r²SCAN predicts that Mn₂CoSn (Imm2) has a C44 of 45.7 GPa, a C55 of 74.2 GPa and a C66 of 92.3 GPa.

r2SCAN+rVV10 gives Rb₂ICl (R3̄m) a basal-plane hole effective mass of 2.4 m_e and a hole effective mass along c of 47 m_e.

r2SCAN + SOC predicts that Sc₂CoCu (P4/mmm) has a spin magnetization of 0.12 T.

r2SCAN+U predicts that chromium(III) vanadate (CrVO₄) (C2/m) has a m_e* of 2.70 m_e.